DFT results

MnS2 [#164], isolated sheet, layer count 2
functional: SCAN+rVV10
electron affinity: 5.55 eV

MgCdSSe [#8], (010) face, t_film = 6.3 Å
functional: r²SCAN+D4
electron affinity: 3.42 eV

PdSeO3, P_O center (3-fold site) in a sheet, on 1 of 18 sublattice sites
functional: MS1
remark: doubtful
electron affinity: 4.13 eV

CsI2Br [#62], (001) face, t_film = 14.5 Å
functional: r²SCAN+D4
electron affinity: 4.00 eV

RuSeTe [#198], (001) face, t_film = 12.3 Å
functional: LAK
electron affinity: 4.08 eV

InGaSTe, isolated sheet
functional: TASK
remark: doubtful
electron affinity: 4.23 eV

BeZn2Se2Te [#156], (11-20) face, t_film = 6.0 Å
functional: r²SCAN+D3(BJ)
electron affinity: 3.66 eV

RbPO3 [#14], (001) face, t_film = 12.0 Å
functional: GGA-PBEsol
electron affinity: 1.19 eV

InGa4P4As [#8], (010) face, t_film = 3.9 Å
functional: GGA-PBEsol
electron affinity: 3.75 eV

AgC4N3 [Ima2], sheet, 2 layers
functional: HLE16
electron affinity: 4.05 eV

plumboselite (Pb3SeO5) [#36], isolated sheet, layer count 2
functional: r²SCAN
electron affinity: 2.26 eV

CdSiSb2, (110) thin film, around 9 Å in thickness, indices relative to the ordered structure's axes, outermost Sb exchanged for As
functional: HISS
electron affinity: 4.33 eV

SrInN [#129], (100) face, t_film = 7.7 Å
functional: r²SCAN
electron affinity: 3.07 eV

RbK2P [#225], (110) face, t_film = 14.0 Å
functional: MS1
electron affinity: 1.84 eV

CdHgZnS3 [#4], (100) face, t_film = 18.1 Å
functional: HSE06
electron affinity: 4.26 eV

PdAs2O6 [#162], (11-20) face, t_film = 4.9 Å
functional: r²SCAN
electron affinity: 5.66 eV

BaCoTe2O8 [#12], (100) face, t_film = 12.7 Å
functional: HSE06
electron affinity: 4.62 eV

FeAl3 [#136], (001) face, t_film = 12.6 Å
functional: GGA-PBEsol
electron affinity: 3.82 eV

NaCuC2 [#123], (110) face, t_film = 7.9 Å
functional: HSE06
electron affinity: 3.36 eV

CsRbHCl [#160], (11-20) face, t_film = 6.8 Å
functional: HSE06
electron affinity: 0.80 eV

KCaBr3 [R-3], (10-11) surface, 12.5 Å film
functional: LDA
electron affinity: 2.50 eV

RbZnP [#187], (11-20) face, t_film = 8.1 Å
functional: SG4
electron affinity: 1.85 eV

MoSeTe [P63mc], sheet, 1 layer
functional: rev-vdW-DF2
remark: doubtful
electron affinity: 3.66 eV

GaSe, sheet
functional: r²SCAN
electron affinity: 3.59 eV